V_O+H complex in a-GaZnO with Ga:Zn = 1:2 by HISS (remark: a learned potential made the glass; not checked against measurements) => standard deviation over sites of the reaction energy per H for filling the vacancy from H2 gas, charge state 0 empty and +1 filled, Fermi level at the CBM 0.29 eV, standard deviation over sites of the reaction energy per H for filling the vacancy from H2 gas, charge state +2 empty and +1 filled, Fermi level at the CBM 0.43 eV
one H atom captured by and sitting in an O vacancy of amorphous Ga2O3 by HISS (remark: a learned potential made the glass; not checked against measurements) => standard deviation over sites of the reaction energy per H for filling the vacancy from H2 gas, charge state 0 empty and +1 filled, Fermi level at the CBM 0.40 eV, standard deviation over sites of the reaction energy per H for filling the vacancy from H2 gas, charge state +2 empty and +1 filled, Fermi level at the CBM 0.51 eV
H_O (one H on an O site) in amorphous In-Ga-Zn oxide with In:Ga:Zn = 1:3:2 by HSE06 (relaxed in HSE06) (remark: a learned potential made the glass; not checked against measurements) => standard deviation over sites of the reaction energy per H for filling the vacancy from H2 gas, charge state 0 empty and +1 filled, Fermi level at the CBM 0.50 eV, standard deviation over sites of the reaction energy per H for filling the vacancy from H2 gas, charge state +2 empty and +1 filled, Fermi level at the CBM 0.58 eV